Computed values

compound; space group; system; method; remark; result
ordered AlAs0.5Sb0.5; No. 156; point defect Va_As[0] (site 1 of 2), 32-atom cell; RS-DDH; doubtful; "net spin moment of the cell 0.500 μB; largest spin moment on one atom 0.037 μB"
M-gadolinium tantalate; -; point defect Bi_Gd, 1 in 4; GGA-PBEsol; -; "net spin moment of the cell 21 μB; largest spin moment on one atom 6.874 μB"
ScAg3As2O7N; No. 8; far pair; optPBE-vdW; -; "net spin moment of the cell 2 μB; largest spin moment on one atom 0.490 μB"
rubidium copper vanadium sulfide Rb2CuVS4; No. 70; point defect Mo_V, 1 in 4; GGA-PBEsol; -; "net spin moment of the cell 1 μB; largest spin moment on one atom 0.443 μB"
Sc7NiI12; R-3; neutral I vacancy (site 1 of 2), 40-atom cell; HISS; -; "net spin moment of the cell 3 μB; largest spin moment on one atom 0.827 μB"
LiFeAs2O7; No. 5; point defect Bi_As, 1 in 6; AM05; -; "net spin moment of the cell 15 μB; largest spin moment on one atom 3.923 μB"
Ca2SnO4; Pbam; Mn substituting for Ca, 1 in 8; GGA-PBEsol; -; "net spin moment of the cell 5 μB; largest spin moment on one atom 4.318 μB"
NpSbSe; P4/nmm; Br substituting for Se, 1 in 8; HSE; -; "net spin moment of the cell 31.47 μB; largest spin moment on one atom 3.730 μB"
lithium niobite (LiNbO2); No. 194; point defect As_Li, 1 in 8; LDA+SOC; -; "net spin moment of the cell 1.992 μB; largest spin moment on one atom 0.639 μB; largest orbital moment on one atom, in size 0.006 μB"
indium vanadium oxide In2V2O7; No. 12; point defect Pb_In, 25% Pb; EV93; -; "net spin moment of the cell 2.995 μB; largest spin moment on one atom 0.879 μB"
Ga3AlP2As2; No. 35; point defect O_P, 1 in 8; r²SCAN; -; "net spin moment of the cell 1 μB; largest spin moment on one atom 0.186 μB"
zinc-blende AlAs; F-43m; Fe substituting for Al, 1 in 27; r²SCAN; -; "net spin moment of the cell 5 μB; largest spin moment on one atom 3.571 μB"
beryllium mercury zinc sulfide BeHgZn2S4; No. 160; point defect Cu_Zn (site 2 of 2), 1 in 8; DD-RSH-CAM; doubtful; "net spin moment of the cell 0.000 μB; largest spin moment on one atom 0.000 μB"
ordered Hg0.8Zn0.2Se; No. 119; point defect Ag_Zn, 1 in 5; HISS; doubtful; "net spin moment of the cell 0.250 μB; largest spin moment on one atom 0.026 μB"
coesite (silica); No. 15; point defect H_O (site 2 of 5), 1 in 16; r²SCAN; -; "net spin moment of the cell 1 μB; largest spin moment on one atom 0.105 μB"
InGaO3 II; -; point defect Re_Ga, 25% Re; DFT-LDA; doubtful; "net spin moment of the cell 0.122 μB; largest spin moment on one atom 0.042 μB"
Mg2SiO4; P-3m1; Nb substituting for Si, 1 in 6; AM05; -; "net spin moment of the cell 0.998 μB; largest spin moment on one atom 0.773 μB"
IGZO (InGaZnO4); No. 160; point defect Ca_In, 1 in 4; r²SCAN; -; "net spin moment of the cell 1 μB; largest spin moment on one atom 0.076 μB"
Y2OS2; P21/c; P substituting for S (5-fold site), 1 in 16; r²SCAN; -; "net spin moment of the cell 1 μB; largest spin moment on one atom 0.519 μB"
zinc-blende Si0.5Ge0.5; No. 216; point defect Cu_Si, 1 in 27; HSE12s; -; "net spin moment of the cell 3 μB; largest spin moment on one atom 0.327 μB"
wolframite indium niobate; -; point defect Ag_In, 25% Ag; vdW-DF; doubtful: the cells may be in different spin or electronic states, so their differences needn't come from the stated change; net spin moment of the cell 1.996 μB
calcium manganese arsenide CaMn2As2; No. 164; point defect Se_As, 1 in 12; DFT-LDA; doubtful; "net spin moment of the cell 0.040 μB; largest spin moment on one atom 4.267 μB"
Rb2PdN2O4Cl2; No. 64; point defect Cu_i[0], 44-atom cell; r²SCAN; doubtful; "net spin moment of the cell 1 μB; largest spin moment on one atom 0.270 μB"
YSeF; Pnma; neutral H interstitial, 24-atom cell; OFR2; -; "net spin moment of the cell 1 μB; largest spin moment on one atom 0.186 μB"
Sr2ScTaO6; C2/m; Re substituting for Ta, 1 in 4; r2SCAN+rVV10; -; "net spin moment of the cell 2 μB; largest spin moment on one atom 1.033 μB"
Hf2Sn2S3Se5; No. 156; point defect Va_Hf[0] (next to 6 Se), 36-atom cell; rVV10; doubtful: the cell isn't fully relaxed; "net spin moment of the cell 1.125 μB; largest spin moment on one atom 0.139 μB"
HgB2C8N8; No. 164; point defect Va_B[0], 38-atom cell; optB88-vdW; -; "net spin moment of the cell 1 μB; largest spin moment on one atom 0.905 μB"
FrIBrCl; R3m; Se substituting for I, 1 in 8; PBE0; -; "net spin moment of the cell 1 μB; largest spin moment on one atom 0.500 μB"
ZnAl2GeN4; I-42m; Bi substituting for Zn, 1 in 5; GGA-PBEsol; doubtful; "net spin moment of the cell 0.255 μB; largest spin moment on one atom 0.019 μB"
wolframite-type scandium tantalate; -; point defect Ag_Sc, 12.5% Ag; mBEEF; -; "net spin moment of the cell 2 μB; largest spin moment on one atom 0.807 μB"
Na2MnSnSe4; I-4; neutral Sn vacancy, 32-atom cell; SCAN+rVV10; -; "net spin moment of the cell 0.000 μB; largest spin moment on one atom 3.932 μB"
ε-InSe; -; Re incorporated on the Se sublattice (site 1 of 2), 1 in 16; vdW-DF-C09; -; "net spin moment of the cell 3 μB; largest spin moment on one atom 2.507 μB"